We ran PBEsol on a Cd-for-Mg substitution (Cd_Mg) in C15 LaMg2 in No. 227 (1 in 16) and found that its N(E) within ~0.4 eV of EF is 0.973 states/eV per atom.
When a neutral C vacancy (site 2 of 2) in Ta6C2N in P312 (27-atom cell) is calculated with r2SCAN, the N(E) within ~0.4 eV of EF is 0.340 states/eV per atom.
We ran LDA on monoclinic vanadium tin selenide (VSnSe4) in No. 10 and found that its N(E) within ~0.4 eV of EF is 0.604 states/eV per atom and its largest local magnetic moment (spin contribution) is 0.000 Bohr magnetons.
When a neutral Hf vacancy (V_Hf) in rhombohedral ZrHfCN in No. 160 (28-atom cell) is calculated with r2SCAN, the N(E) within ~0.4 eV of EF is 0.164 states/eV per atom.
When a Ge-for-Ga substitution (Ge_Ga) (next to 1 As, 3 In and 3 Li) in trigonal lithium indium gallium arsenide (Li2InGa2As) in No. 156 (1 in 12) is calculated with PBEsol, the N(E) within ~0.4 eV of EF is 0.277 states/eV per atom.
We ran WC on a Ta-for-Nb substitution (Ta_Nb) (next to 1 C and 5 N) in tetragonal Nb3CN2 in No. 139 (16.7% Ta) (remark: doubtful) and found that its N(E) within ~0.4 eV of EF is 0.463 states/eV per atom.
We ran BLYP on a Zr-for-W substitution (Zr_W) in trigonal intermetallic WMo2 in No. 164 (16.7% Zr) and found that its N(E) within ~0.4 eV of EF is 0.565 states/eV per atom.
We ran PBE on an ultrathin sheet of SnGeTe4 and found that its N(E) within ~0.4 eV of EF is 0.687 states/eV per atom.
When substitutional Pt (Pt_Mo) in Mo (1 in 32) is calculated with PBEsol, the N(E) within ~0.4 eV of EF is 0.698 states/eV per atom.
When CsCl-type RhY is calculated with PBEsol (remark: doubtful: the k-mesh, or the interpolation on it, may be too coarse), the N(E) within ~0.4 eV of EF is 0.495 states/eV per atom.
When a neutral As-on-Ti antisite (As_Ti) in tetragonal TiCu4P2As2 in No. 123 (36-atom cell) is calculated with PBEsol, the N(E) within ~0.4 eV of EF is 0.513 states/eV per atom.
When C15 TaV2 in Fd-3m is calculated with r2SCAN, the N(E) within ~0.4 eV of EF is 0.991 states/eV per atom.
We ran r2SCAN on hexagonal tantalum nitride (TaN) in No. 194 and found that its N(E) within ~0.4 eV of EF is 0.135 states/eV per atom.
When Hf substituting for La in LaB6 in Pm-3m (1 in 4) is calculated with SCAN, the N(E) within ~0.4 eV of EF is 0.131 states/eV per atom.
We ran PBEsol on a neutral Cu-on-Al antisite (Cu_Al) in tetragonal intermetallic Ti2CuAl in No. 123 (32-atom cell) and found that its N(E) within ~0.4 eV of EF is 1.052 states/eV per atom.
We ran rVV10 on a Sc-for-Hf substitution (Sc_Hf) (3-fold site) in trigonal Hf2S2SeTe in No. 156 (25% Sc) (remark: doubtful: the average over energy may be far from the value at the Fermi level itself, and can even change the other way) and found that its N(E) within ~0.4 eV of EF is 0.177 states/eV per atom.
We ran LDA+U on Hg substituting for In in In2MnFeO6 in P-6m2 (1 in 6) (remark: not the ground state) and found that its N(E) within ~0.4 eV of EF is 0.117 states/eV per atom, its electron spin polarization in an energy window around EF is 92.26 %, its net μ_spin per cell is 26 Bohr magnetons and its largest local magnetic moment (spin contribution) is 4.058 Bohr magnetons.
When cubic manganese iridium nitride (Mn3IrN) in No. 221 is calculated with PBE (remark: doubtful), the N(E) within ~0.4 eV of EF is 1.348 states/eV per atom.
When tetragonal niobium tantalum oxide (NbTa3O8) in No. 123 is calculated with PBE (remark: doubtful), the N(E) within ~0.4 eV of EF is 0.870 states/eV per atom.
When a neutral S-on-Hf antisite (site 1 of 4) in Hf4TiS2Se8 in P3m1 (45-atom cell) is calculated with r²SCAN+D3(BJ) (remark: doubtful), the N(E) within ~0.4 eV of EF is 0.069 states/eV per atom.
We ran PBEsol on a neutral Cr vacancy (V_Cr) in tetragonal copper chromium sulfide (CuCr2S4) in No. 141 (28-atom cell) and found that its N(E) within ~0.4 eV of EF is 0.489 states/eV per atom, its electron spin polarization in an energy window around EF is 67.94 %, its net μ_spin per cell is 14.56 Bohr magnetons and its largest local magnetic moment (spin contribution) is 2.716 Bohr magnetons.
We ran rev-vdW-DF2 on a neutral Mo-on-Te antisite (Mo_Te) (site 3 of 3) in trigonal VMoSeTe3 in No. 156 (24-atom cell) and found that its N(E) within ~0.4 eV of EF is 0.621 states/eV per atom, its electron spin polarization in an energy window around EF is -13.28 % and its largest local magnetic moment (spin contribution) is 0.778 Bohr magnetons.
When a F-for-S substitution (F_S) (next to 3 Cu) in hexagonal potassium copper titanium sulfide (K2CuTiS4) in No. 187 (1 in 16) is calculated with PW91, the N(E) within ~0.4 eV of EF is 0.411 states/eV per atom, the net μ_spin per cell is 0.005 Bohr magnetons and the largest local magnetic moment (spin contribution) is 0.001 Bohr magnetons.
When orthorhombic intermetallic AgGa4 in No. 68 is calculated with optB88-vdW, the N(E) within ~0.4 eV of EF is 0.347 states/eV per atom.
When a Ni-for-Co substitution (Ni_Co) in B2 AlCo in No. 221 (6.25% Ni) is calculated with PW91 (remark: doubtful), the N(E) within ~0.4 eV of EF is 0.469 states/eV per atom.
When Nb is calculated with PBE, the N(E) within ~0.4 eV of EF is 1.391 states/eV per atom.
When a Sn-for-Sb substitution (Sn_Sb) in hexagonal strontium platinum antimonide (SrPtSb) in No. 187 (under +0.75% of biaxial strain in the (0001) plane (on the ordered crystal's own axes), 25% Sn) is calculated with PBEsol, the N(E) within ~0.4 eV of EF is 0.499 states/eV per atom.
When a Zn-for-Co substitution (Zn_Co) in trigonal intermetallic CoPdNi in No. 164 (25% Zn) is calculated with PBE, the N(E) within ~0.4 eV of EF is 1.179 states/eV per atom, the electron spin polarization in an energy window around EF is -60.84 %, the net μ_spin per cell is 8.526 Bohr magnetons and the largest local magnetic moment (spin contribution) is 1.869 Bohr magnetons.
When Cl substituting for N (next to 5 Hf and 1 Zr) in Hf4ZrN5 in I4/m (6.67% Cl) is calculated with rev-vdW-DF2, the N(E) within ~0.4 eV of EF is 0.327 states/eV per atom.
When orthorhombic intermetallic RuCuGa4 in No. 47 is calculated with LDA, the N(E) within ~0.4 eV of EF is 0.377 states/eV per atom.
We ran PBEsol on triclinic hafnium zirconium titanium nitride (Hf3ZrTi2N6) in No. 2 and found that its N(E) within ~0.4 eV of EF is 0.363 states/eV per atom.
When trigonal WTaS3Se in No. 156 is calculated with r2SCAN (remark: doubtful), the N(E) within ~0.4 eV of EF is 0.333 states/eV per atom.